Simulation summary

Calculations on Ca on Ce's site in ceria (CeO2) (Fm-3m) with hybrid DFT (HSE06) yield a nearest-neighbour distance d_NN of Ca (neighbour: O), charge +2 of 2.22 angstrom, a Ca dopant offset from the lattice site at q = +2 of 0.44 angstrom, a nearest-neighbour distance d_NN of Ca (neighbour: O), charge +1 of 2.25 angstrom, a Ca dopant offset from the lattice site at q = +1 of 0.37 angstrom, a nearest-neighbour distance d_NN of Ca (neighbour: O), charge -2 of 2.46 angstrom and a Ca dopant offset from the lattice site at q = -2 of 0.00 angstrom.